a freestanding (101)-oriented tetragonal Hf₀.₅Zr₀.₅O₂ (P42/nmc) thin film with a thickness of 6 cation layers (indexed on a 3.6 × 3.6 × 5.2 Å cell, Hf and Zr in alternate planes, bare, doped with 2 Ga for Hf and 1 O vacancy per 45 Å² cell, dopants in the second cation layer) was studied in r²SCAN+rVV10 (remark: not checked against measurements; the doped film is only metastable), where its ⟨ECoN⟩ of Ga equals 5.05, its ⟨d_bond⟩ of Ga equals 1.957 Å, its mean Ga Bader charge equals 1.97 e, its min. Ga–Ga pair distance equals 3.19 Å, its min. V_O–Ga spacing equals 2.43 Å and its average change in the vectors between bonded atoms far from any dopant equals 0.02 Å.